DFT results

trigonal SnPt2Se6 (P-3m1) (+2% biaxial strain in the (0001) plane) was studied in optB88-vdW, where its density of states within about 0.2 eV of the Fermi level equals 0.136 states/eV per atom.
monoclinic NbMo3C2N2 (Pm) (-0.8% biaxial strain in the (010) plane) was studied in LAK, where its density of states within about 0.2 eV of the Fermi level equals 0.261 states/eV per atom.
orthorhombic AgTaNbMo3 (Cmm2) was studied in PBEsol, where its density of states within about 0.2 eV of the Fermi level equals 0.798 states/eV per atom.
tetragonal PtMn (P4/mmm) was studied in LDA (remark: not the ground state; doubtful: it relaxed to a cell whose proportions differ from the given one's by over 8%), where its density of states within about 0.2 eV of the Fermi level equals 1.296 states/eV per atom, its mean Fermi velocity equals 3.614 10⁵ m/s, its spin polarisation near the Fermi level equals 47.00 % and its largest spin moment on one atom equals 1.802 μB. Experiment gives it an ordered moment of 4.3 μB (tetragonal, for Mn, 290 K).
Within r²SCAN, TiTaO4 (Cmmm) is found to have a density of states within about 0.2 eV of the Fermi level of 0.463 states/eV per atom, a spin polarisation near the Fermi level of 76.17 % and a largest spin moment on one atom of 0.552 μB.
monoclinic WMo2 (C2/m) was studied in PBE, where its density of states within about 0.2 eV of the Fermi level equals 0.543 states/eV per atom.
FeCo3Ni3Ge (P4mm) was studied in PBE, where its density of states within about 0.2 eV of the Fermi level equals 0.894 states/eV per atom, its spin polarisation near the Fermi level equals -42.22 % and its largest spin moment on one atom equals 2.633 μB.
fcc Ca (Fm-3m) was studied in PBE, where its density of states within about 0.2 eV of the Fermi level equals 1.261 states/eV per atom, its mean Fermi velocity equals 3.678 10⁵ m/s, its Drude plasma energy (mean over directions) equals 4.237 eV and its resistivity times mean free path, ρλ (mean over directions) equals 12.01 10⁻¹⁶ Ω m².
hcp Al (P6_3/mmc) was studied in WC, where its density of states within about 0.2 eV of the Fermi level equals 0.411 states/eV per atom.
theta-TaN (P-6m2) was studied in optB88-vdW, where its density of states within about 0.2 eV of the Fermi level equals 0.034 states/eV per atom.
tetragonal PtCu (P4/mmm) (at 3 GPa) was studied in r²SCAN, where its density of states within about 0.2 eV of the Fermi level equals 0.778 states/eV per atom and its mean Fermi velocity equals 4.460 10⁵ m/s.
Within PBE, TaCuS2 (P63mc) (+3% biaxial strain in the (0001) plane, other dimensions held) (remark: doubtful) is found to have a density of states within about 0.2 eV of the Fermi level of 0.042 states/eV per atom.